Simulation summary

## Hf3Po2 in I4/mmm, no. 139
r2SCAN+rVV10 results
unscreened free-carrier plasma energy ħω_p: 2.99 eV
lowest unscreened intraband plasma energy over electric-field directions: 1.17 eV
first (lowest) plasmon energy: 17.77 eV
solar absorptance at zero transmittance: 59 %
luminous transmittance T_lum for a 10 nm thin film: 34 %
spectral width of the indefinite-permittivity range: 0.23 eV